AuW (space group Pm3̄m) was studied in DFT-LDA (remark: doubtful: it includes the strain energy of another functional's geometry), where its mixing energy relative to W and Au in the Im3̄m structure equals 725.2 meV per atom.